Simulation summary

WMoS2Se2 [P-6m2], under biaxial strain of +1% in the (0001) plane
functional: PBE+D3(BJ)
energy relative to the unstrained cell: 2.912 meV/atom
mean in-plane stress, positive in tension: 2.486 GPa

Cs2ScTlCl6 [Fm-3m], +0.8% biaxial strain in the (001) plane
functional: MACE-MPA-0 (machine-learned potential)
energy relative to the unstrained cell: 0.651 meV/atom
mean in-plane stress, positive in tension: 0.360 GPa

ZrSnS2Se2, 2D sheet, biaxial in-plane strain ε = +1.5%
functional: GGA-PBE
energy relative to the unstrained cell: 3.822 meV/atom
mean in-plane stress, positive in tension: 0.980 N/m

V2CrTa3C6 [C2/m], +2.4% (100) biaxial strain, out-of-plane dimension fixed
functional: GGA-PBEsol
remark: doubtful
energy relative to the unstrained cell: 25.70 meV/atom

Ti3VC2N2 [R-3m], uniaxially strained by +0.8% along [0001]
functional: GFN1-xTB (tight binding)
energy relative to the unstrained cell: 0.697 meV/atom
uniaxial stress, positive in tension: 2.432 GPa

Hf5Ge3 [P6_3/mcm], under biaxial strain of -0.5% in the (10-10) plane
functional: PET-OMat-S (machine-learned potential)
energy relative to the unstrained cell: 0.716 meV/atom
mean in-plane stress, positive in tension: -1.175 GPa

InSc2BN4 [Cm], +1.5% (010) biaxial strain, out-of-plane dimension fixed
functional: GGA-PBEsol
energy relative to the unstrained cell: 5.324 meV/atom
mean in-plane stress, positive in tension: 4.385 GPa

RuFe3C4 [R3], applied [11-20]–[1-100] shear of +2.25%
functional: PET-MAD-S 1.6 (machine-learned potential)
energy relative to the unstrained cell: 1.557 meV/atom
shear stress: 2.564 GPa